Simulation summary

Calculations on the (0 1 0) face of Bi₃Ca₂ (space group C2/m) (9.0 Å thick film) with DFT (LDA) (remark: doubtful: it includes the strain energy of another functional's geometry) yield a surface energy of 0.78 J/m².

With DFT-PBEsol, we obtain for the (11-20) surface of PdNi2InSb (space group P3m1) (6.3 Å film) a surface energy of 1.21 J/m².

Calculations on the (1 0 0) face of Hf₆CN₅ (space group C2/m) (20.3 Å thick film) with DFT-r2SCAN (remark: doubtful: it includes the strain energy of another functional's geometry) yield a surface energy of 1.50 J/m².

Calculations on the (1 0 1) face of AlAu₅Mg₄ (space group P4/mmm) (12.7 Å thick film) with DFT-PBEsol yield a surface energy of 1.24 J/m².

Calculations on the (0 0 1) face of AlV₈Ge₂ (space group C2/m) (5.6 Å thick film) with DFT-r2SCAN (remark: doubtful: a missing or small moment may come from starting with too little spin, or none) yield a surface energy of 2.58 J/m².

Calculations on the (1 0 0) face of Al₂AuZr (space group Cmcm) (10.2 Å thick film) with DFT (LDA) (remark: doubtful: it includes the strain energy of another functional's geometry) yield a surface energy of 1.86 J/m².

With DFT-PBEsol, we obtain for the (100) surface of BaPd2P4 (space group I4/mmm) (3.4 Å film) a surface energy of 0.89 J/m².

Calculations on the (0 1 0) face of Au₂Ca₂Ba (space group Cmc2₁) (14.6 Å thick film) with DFT-r2SCAN yield a surface energy of 0.54 J/m².

Calculations on the (1 0 0) face of PdBaTe (space group I4₁md) (9.2 Å thick film) with DFT-HSE06 (remark: doubtful: it includes the strain energy of another functional's geometry) yield a surface energy of 0.74 J/m².

With DFT-PBEsol, we obtain for the (1 0 1) face of Co₅BSi₂ (space group I4/mcm) (9.6 Å thick film) a surface energy of 2.33 J/m².

Calculations on the (112̄0) face of Ga₂PdSr (space group R3̄m) (8.6 Å thick film) with PET-MAD-S 1.6 (machine-learned potential) yield a surface energy of 0.96 J/m².

With PET-MAD-S 1.6 (machine-learned potential), we obtain for the (1 0 0) face of HgFr₂F₂Cl₂ (space group I4/mmm) (9.9 Å thick film) a surface energy of 0.25 J/m².

With r2SCAN+rVV10, we obtain for the (112̄0) face of ScAcTeO₆ (space group P312) (5.4 Å thick film) a surface energy of 1.34 J/m².

With DFT-PBEsol, we obtain for the (0 1 0) face of HfLa₂CaO₆ (space group P2₁/c) (11.9 Å thick film) a surface energy of 1.04 J/m².

With r2SCAN+SOC, we obtain for the (101̄0) face of SnV (space group P6/mmm) (12.5 Å thick film) (remark: doubtful: it includes the strain energy of another functional's geometry) a surface energy of 1.46 J/m².

Calculations on the (112̄0) face of ordered Ba₀.₈Ca₀.₂Te (space group R3̄m) (9.6 Å thick film) with PET-OMat-S (machine-learned potential) yield a surface energy of 0.45 J/m².